Simulation summary

crystal  case  functional  remark  result
monoclinic Ga₂O₃  Ag substitutional on Ga (Ag_Ga), Ga site surrounded by 6 O atoms averaging 2.00 Å away, m_tot(q = -1) = 1 μB, m_tot(q = -2) = 0 μB  DD-r2SCAN  -  offset ΔQ of the potential energy curve minima for charge states -1 and -2 3.63 amu^½ Å; maximum atomic displacement between charge states -1 and -2 0.30 Å
gas-phase reaction GeCl2(NMe3) → GeCl2 + NMe3  -  a collision-limit estimate on r2SCAN-D4//PBE0-D3(BJ)  not checked against measurements  maximum possible log10 k∞ at 200 °C, k∞ in s⁻¹ 6.0; maximum possible log10 k∞ at 300 °C, k∞ in s⁻¹ 8.2; maximum possible log10 k∞ at 400 °C, k∞ in s⁻¹ 9.6
ZB GaAs  Ti substitutional on Ga (Ti_Ga), total magnetic moment 0 μB for q = +1 and 1 μB for q = 0  DD-r2SCAN  such values missed their lab check  emission FWHM at 0 K for electron capture in charge state +1 0.12 eV; free-to-bound emission linewidth at 0 K (hole capture in charge state 0) 0.12 eV
β-Si3N4(0001) with 6.0 NH2 and 6.0 NH per nm²  band of the bend of CH bonded to two C and Hf (the 2nd highest in wavenumber of 5 such; 3 modes per cell) at the reacting site after the step N-H* + Hf(MeCp)2Me(OMe) → N-Hf(MeCp)2(OMe)* + CH4, 1.5 nm² cell  DFT-PBEsol  such values missed their lab check in r2SCAN+rVV10; the product may have lower forms  intensity-weighted average harmonic wavenumber 1217 cm^-1
gaseous acetonitrile (MeCN)  C atom (bonded to 3 H and C), gas phase, single molecule  RPBE ΔSCF on r2SCAN+rVV10 geometries  -  C 1s core ionization energy (vacuum-level reference, calibrated using one measured peak) 292.69 eV; C 1s CLS relative to C coordinated to 4 H in an isolated CH₄ molecule 1.85 eV
interstitial O₂ in a-InGaZnO with In:Ga:Zn = 1:4:1  adjacent to a void, where the charge 0 state is a triplet O₂ molecule with no metal bound to either O, Fermi energy at the conduction band edge, relative to gaseous O₂  DFT (r2SCAN)  a learned potential made the glass; not checked against measurements, and a related check on crystals missed; without dispersion; one site in one model  E_f (q = 0) 0.90 eV; E_f (q = -1) 0.21 eV; E_f (q = -2) -0.07 eV
amorphous SiO2 with 4.1 OH per nm²  reaction O-H* + SiH(NMe2)3 → O-Si(NMe2)3* + H2 (SiH(NMe2)3 = tris(dimethylamino)silane), 1.45 nm² cell  optB88-vdW//r2SCAN+rVV10  r2SCAN+rVV10 missed its lab check on barriers; one patch of a glass that a learned potential made; the slab has a lower form  transition-state energy relative to the adsorbed state 1.38 eV; ETS relative to the separated reactants -0.13 eV
AlBrCl₂(ads) → AlBrCl(ads) + Cl(ads) on Al-terminated Al₃Ta(110)  -  RPBE//rev-vdW-DF2  -  activation energy from the adsorbed reactant 0.39 eV; ETS − E(gas-phase reactant) -1.08 eV
InGaZnO₄ in a low-density amorphous state at 5.53 g/cm³  hydroxyl's H at interstitial H (charge -1; with two electrons trapped on metals)  DFT (r2SCAN)  such values missed their lab check, which had only other elements; a learned potential made the glass; some sites may ionize in a larger cell; some sites aren't minima in HSE06; most sites include a lasting rearrangement of the glass; most sites are probably less stable than at charge +1  size of the quadrupole coupling C_Q of ²H (mean over the 3 sites where its O is bonded to 3 In) 0.257 MHz; absolute ²H quadrupole coupling constant C_Q, averaged over the 4 sites where the attached O is coordinated by 1 In and 1 Ga 0.217 MHz; size of the quadrupole coupling C_Q of ²H (mean over the 3 sites where its O is bonded to 1 In, 1 Ga and 1 Zn) 0.256 MHz; absolute ²H quadrupole coupling constant C_Q, averaged over the 3 sites where the attached O is coordinated by 1 In and 1 Zn 0.264 MHz
a-TiO₂ (4.1 OH/nm²)  reaction [C2H5O]* + HfCl4 → Cl* + [C2H5O]HfCl3 at a full inhibitor layer of ethanol (bound by EtOH + OH* → C2H5O* + H2O; 4.1 per nm²), less one molecule per cell,, 1.46 nm² supercell  r2SCAN+rVV10  not checked against measurements; one patch of a glass that a learned potential made  overall reaction energy, separated reactants to separated products -0.09 eV
a shorted capacitor of polar (Pca21) ZrO2 (001) between VO2-ended SrVO3(001) electrodes  8 cation planes thick, cubic perovskite SrVO3 strained to fit the film, abrupt single-domain model, polarization counted from cubic fluorite, at the interface that the polarization points away from  r2SCAN+rVV10  not checked against measurements; the electrode is strained by up to 6.3%; an electrode reconstructed  film–electrode spacing, measured from the outermost cations to the first electrode plane 2.57 Å; buckling of the interfacial electrode plane 2.01 Å; area-normalized Bader charge of the adjacent half-electrode 2.18 e/nm²; mean Bader charge q_Bader of the film's outermost O -1.29 e; height of the film's outermost O atom relative to its last cation plane 1.36 Å
pristine Cu(111)  bis(ethylcyclopentadienyl)ruthenium adsorbed on a full inhibitor layer of pyridine (bound by pyridine → C5H4N* + ½ H2; 4.7 per nm²), less one molecule per cell,, 1.48 nm² supercell  transition-state theory on rev-vdW-DF2//r2SCAN+rVV10  not checked against measurements; with estimated vibrations  Arrhenius Ea for molecular desorption at 250 °C 0.68 eV; base-10 logarithm of the rate constant for desorption of the intact molecule in s⁻¹ at 150 °C 10.1; base-10 logarithm of the rate constant for desorption of the intact molecule in s⁻¹ at 250 °C 11.7; base-10 logarithm of the rate constant for desorption of the intact molecule in s⁻¹ at 350 °C 12.7